Computed values

At the r2SCAN with HSE06 band edges level, nitrogen incorporated on the sulfur sublattice (NS) in KBi2CuS4 in Cmc2_1, orthorhombic (lattice site 4a (0 0.27 0.64), growth environment most favourable for its incorporation) (remark: further charges may be stable) shows a defect formation energy at the valence band maximum (q = +1) of 3.70 eV, a defect formation energy at the valence band maximum (q = 0) of 3.57 eV and a defect formation energy at the valence band maximum (q = -1) of 3.78 eV.